DFT results

crystal  system  theory  remark  result
methylated amorphous SiO2 (a model of SiOCH), with 2.8 Si-CH3 and 1.4 OH per nm²  MoO2Cl2 adsorbed on a full inhibitor layer of butylphosphonic acid (bound by BuPO3H2 + OH* → PC4H10O3* + H2O; 0.7 per nm²), 1.45 nm² cell  ωB97M-V//r2SCAN+rVV10  not checked against measurements; one patch of a glass that a learned potential made; the slab may have a lower form  adsorption energy of the intact molecule, negative when bound -0.92 eV
am-InGaZnO4  O atom (neighbours Zn at 1.87 Å (which has 4 O), In at 2.07 Å (6 O), In at 2.18 Å (5 O), In at 2.60 Å (6 O)), defect-free, quenched sample 2, 1 eV broadening, energy scale calibrated to ZnO's measured peak  LAK with a full core hole on r2SCAN geometries  such values missed their lab check; a learned potential made the glass  oxygen K-edge XAS onset (0.25 Mb cross-section threshold) 531.69 eV; O K-edge XAS centroid (528–548 eV) 538.48 eV; X-ray absorption peak energy Ep (O K edge, 1st of 3 peaks) 533.3 eV; energy position of oxygen K-edge XANES peak 2 of 3 536.7 eV; O K-edge XANES peak position (peak 3 of 3) 538.6 eV